RbLaO2 (No. 166); r²SCAN+D3(BJ) (remark: doubtful); harmonic mean of the directional hole effective masses 1.294 mₑ
CsRbS (No. 166); vdW-DF (remark: doubtful); harmonic mean of the directional hole effective masses 2.901 mₑ
MgCd3SeTe3 (Pm); TASK; harmonic mean of the directional hole effective masses 0.345 mₑ
SrCu2O4 (I41/a); DFT-r2SCAN (remark: doubtful); harmonic mean of the directional hole effective masses 8.523 mₑ
CuCdScS3 (No. 8); TASK (remark: doubtful); harmonic mean of the directional hole effective masses 1.745 mₑ
Ga3BN2P2 (P-4m2); BEEF-vdW (remark: doubtful: the gap is so narrow that the bands may be inverted); harmonic mean of the directional hole effective masses 0.218 mₑ
Ga2Al3P4As (No. 44); r²SCAN+D4; harmonic mean of the directional hole effective masses 0.292 mₑ
Cu4Cd2SiGeS8 (Pm); WC; harmonic mean of the directional hole effective masses 0.457 mₑ
BaTlO6I (No. 149); DFT-r2SCAN (remark: doubtful); harmonic mean of the directional hole effective masses 5.793 mₑ
Sr2TlInBrCl5 (No. 1); DFT-PBEsol (remark: doubtful: two programs disagree under PBEsol); harmonic mean of the directional hole effective masses 3.994 mₑ
Ge2SnS3Se3 (No. 156); HLE17 (remark: doubtful: the gap is so narrow that the bands may be inverted); harmonic mean of the directional hole effective masses 0.560 mₑ
Ra2SrSeS2 (No. 15); DFT-PBEsol (remark: doubtful); harmonic mean of the directional hole effective masses 0.654 mₑ
Au3TaS3Te (No. 160); BEEF-vdW; harmonic mean of the directional hole effective masses 0.577 mₑ
TiAuAl (No. 216); DFT (LDA) (remark: doubtful); harmonic mean of the directional hole effective masses 0.367 mₑ
BeMgCd2TeSe3 (Cm); r²SCAN-L; harmonic mean of the directional hole effective masses 0.389 mₑ; ΔH_mix relative to BeMgCd2Te4 (P-42m) and BeMgCd2Se4 (P-42m) 13.26 meV/atom
MgZn3S2Te2 (Pm); DFT-r2SCAN; harmonic mean of the directional hole effective masses 0.378 mₑ
HgMg3Te3Se (No. 6); DFT-r2SCAN; harmonic mean of the directional hole effective masses 0.306 mₑ; highest Γ-point phonon frequency of the simulation cell 292.1 cm^-1; ΔH_mix relative to HgMg3Te4 (Amm2) and HgMg3Se4 (Amm2) 15.74 meV/atom
NaOsF6 (No. 166); DFT-r2SCAN; harmonic mean of the directional hole effective masses 4.701 mₑ; largest on-site spin moment 1.669 μ_B
Sr2AlGeP (P21/m); DFT-HSE06 (remark: doubtful); harmonic mean of the directional hole effective masses 0.228 mₑ
MgCd4ZnTe6 (No. 156); DFT-r2SCAN; harmonic mean of the directional hole effective masses 0.290 mₑ
Rb4PdPtH4 (No. 65); optB88-vdW; harmonic mean of the directional hole effective masses 0.622 mₑ
Na2YInO4 (P2/m); DFT-PBEsol (remark: doubtful); harmonic mean of the directional hole effective masses 1.771 mₑ
Cs2SiH6 (Fm-3m); DFT (LDA); harmonic mean of the directional hole effective masses 1.509 mₑ; isotropic shear modulus μ (Hill approximation) 10.32 GPa; Hill Young's modulus E_H 27.00 GPa; elastic tensor component C11 35.71 GPa; elastic tensor component C12 17.36 GPa
InAl3AsSb3 (Amm2); DFT (LDA) (remark: doubtful: the gap is so narrow that the bands may be inverted); harmonic mean of the directional hole effective masses 0.105 mₑ
KMg2BO3Br2 (No. 155); DFT-r2SCAN; harmonic mean of the directional hole effective masses 2.272 mₑ; highest Γ-point phonon frequency of the simulation cell 1269 cm^-1
K4NaLi3S2Se2 (No. 42); vdW-DF-cx; harmonic mean of the directional hole effective masses 1.216 mₑ; ΔH_mix relative to K2Li2SSe (P4mm) and K2Na2SSe (P4mm) 12.97 meV/atom
NaAlS2 (No. 160); M11-L (remark: doubtful); harmonic mean of the directional hole effective masses 1.701 mₑ
In2Ga5As7 (No. 119); DFT-r2SCAN; harmonic mean of the directional hole effective masses 0.087 mₑ
MgLu2SiO6 (No. 148); BEEF-vdW; harmonic mean of the directional hole effective masses 2.212 mₑ
Sc3InAlN5 (Imm2); DFT-PBEsol; harmonic mean of the directional hole effective masses 0.466 mₑ
In4GaBP6 (No. 21); DFT-PBEsol; harmonic mean of the directional hole effective masses 0.164 mₑ; isotropic shear modulus μ (Hill approximation) 39.39 GPa; Hill Young's modulus E_H 101.3 GPa; ν_H 0.285; empirically estimated Vickers hardness 5.949 GPa
La2Hf2O5Se2 (No. 139); vdW-DF-C09; harmonic mean of the directional hole effective masses 0.541 mₑ